With r2SCAN ΔSCF on r2SCAN+rVV10 geometries, we obtain for a surface Zn atom (bonded to 3 O, and to S of the adsorbate; 0.1 Å above the adsorbate-free surface's top heavy atom; Zn-O 1.96 to 2.09 Å, Zn-adsorbate S 2.34 Å) beside reacted H2S (split into SH (on Zn) and H (on O)) on adsorbate-free wurtzite-type ZnO(10-10) (at a coverage of 0.75/nm²) (remark: its lab check passed, but had no case like this; its calibration, in a metal, may not carry over; other products may be lower) a core-level Zn 2p3/2 binding energy (from the vacuum level of the adsorbate-free surface, calibrated to one measured line) of 1026.91 eV.

With r2SCAN, we obtain for an O atom (bonded to 3 In; 2.82 Å from the defect) at an O vacancy (charge +2; the missing O was bonded to 4 In; nearest metals In at 2.4 Å, In at 2.4 Å, In at 2.5 Å, In at 2.6 Å and Zn at 3.7 Å) in amorphous In-Zn oxide (In:Zn = 5:1) (remark: not checked against measurements; a learned potential made the glass; without the cell's charged background, about 0.2 eV higher per unit of positive charge; with the core hole its sign may differ) an initial-state O 1s binding-energy shift (relative to its element's mean in the defect-free film) of 0.17 eV and an initial-state O 1s binding-energy shift (relative to the same atom without the defect) of 0.26 eV.

With LDA, we obtain for polar orthorhombic (Pca21) ZrO2 with Pr on 6.25% of the cation sites and compensating vacancies on 1.56% of the O sites (unstressed, one Zr30Pr2O63 SQS, uniform polarization inversion, polar → tetragonal → reversed polar) (remark: not checked against measurements) a switching barrier of 37.1 meV per formula unit, an energy of the reversed state relative to the start, with the dopants left in place of 29.3 meV per formula unit and a spontaneous polarization (half the charge switched along c) of 47.8 μC/cm².

With optB88-vdW//rev-vdW-DF2, we obtain for Nb* on Si-terminated NbSi2(10-12) pre-covered with 15.6 Si nm⁻² (cell cross-section 1.53 nm^2) (remark: the same calculation in rev-vdW-DF2 missed its lab check on clean surfaces; the surface itself rearranges; the layer rearranges into a lower form than its reference; an adsorbed state may be short-lived; the layer has a lower arrangement that the search missed; the layer is metastable) a formation energy (against Nb(s)) of -1.05 eV and a change in adsorption energy from the clean surface (positive if weaker) of -1.39 eV.

Calculations on a V_O filled by one H in amorphous In-Ta-O, In:Ta = 5:1 (site average, E_F at the conduction-band edge, referenced to ½O2 and ½H2) with DD-PBE0 (remark: a learned potential made the glass; not checked against measurements; single trapped electrons weren't searched, and may be lower in hybrids; at some sites another trap is over 1 eV lower) yield a formation energy (charge -1) of 4.30 eV.

Calculations on intact adsorbed Ta(NMe2)5 on hydroxylated α-Al2O3(0001), with 15.3 bridging OH per nm² (coverage 0.73 per nm²) with r2SCAN on r2SCAN+rVV10 geometries yield a shift of the vacuum level by the adsorbate (relative to the adsorbate-free surface) of -0.09 eV.

With HISS, we obtain for O-site C with added H close to the a-HfO2/a-InGaZnO4 interface (z = 3.1 Å into amorphous InGaZnO4, with z = 0 at interface 1) (remark: one site in one model; includes a wider rearrangement of the stack; an unsure charge correction; the passivant doesn't stay bonded at the defect; its depth differs with its charge; not checked against measurements) a binding energy (positive if bound) relative to a free H atom (charge +6 before and after) of -0.53 eV, a binding energy (positive if bound) relative to a free H atom (Fermi level at the VBM of amorphous InGaZnO4) of 6.55 eV, a binding energy (positive if bound) relative to a free H atom (Fermi level at mid-gap of amorphous InGaZnO4) of 4.78 eV and a binding energy (positive if bound) relative to a free H atom (Fermi level at the CBM of amorphous InGaZnO4) of 3.00 eV.

With HSE06, we obtain for Rh on In's site in In3AlAs4 (space group P-43m) (an ordered alloy, with the pure elements as reservoirs) (remark: a hybrid suits this metal reservoir poorly; not checked against measurements) a formation energy with Fermi level in mid gap of 1.45 eV, a most stable charge with Fermi level in mid gap of 0.00 e, a formation energy with Fermi level at valence band top (charge +2) of 1.11 eV, a formation energy with Fermi level at valence band top (charge +1) of 1.14 eV, a formation energy with Fermi level at valence band top (charge 0) of 1.45 eV and a formation energy with Fermi level at valence band top (charge -1) of 2.31 eV.

Calculations on the band of the antisymmetric C-H stretch of CH2 bonded to N and Ru (one mode per cell) at the reacting site after the step NMe2* → MeN=CH2* + H* (earlier: NMe2 is adsorbed alone) on bare Ru(0001) (1.0 nm² cell) with PBEsol (remark: not checked against measurements; the product may have lower forms) yield an infrared intensity (per cell, field normal to the surface) of 0.0 km/mol.

With DLPNO-CCSD(T)/CBS//B3LYP-D4 plus ωB97M-V/SMD solvation, we obtain for F⁻-induced rupture of the Si–Si bond in the model silicon cluster SiHF2-SiH3 in water with NH4⁺ present (3 additional explicit water molecules, 1 M preassociated etchant, associative pathway) (remark: this method missed its lab check) a Gibbs energy of the reactant complex relative to the separated reactants (25 °C) of 25.9 kJ/mol, a Gibbs energy of the first transition state relative to the separated reactants (Si-F forms and Si-O forms, 25 °C) of 65.0 kJ/mol, a Gibbs energy of the first intermediate relative to the separated reactants (adduct, 25 °C) of 26.3 kJ/mol, a Gibbs energy of the second transition state relative to the separated reactants (Si-Si breaks, 25 °C) of 65.5 kJ/mol, a Gibbs energy of the second intermediate relative to the separated reactants (with the bond broken and a new group on the center, 25 °C) of 45.3 kJ/mol and a Gibbs energy of the product complex relative to the separated reactants (25 °C) of -131.5 kJ/mol.

With PBEsol, we obtain for the Ir monomer on monolayer WSe2 (remark: the same calculation in r2SCAN+rVV10 missed its lab check on barriers) a hopping diffusion barrier in the easiest direction of 1.224 eV.

Calculations on an adsorbed Sb monomer at a type-B step (triangular microfacet) on Pd(111) with RPBE (remark: the slab's magnetism may be an artefact) yield an energy at the step's foot relative to the terrace of -0.797 eV.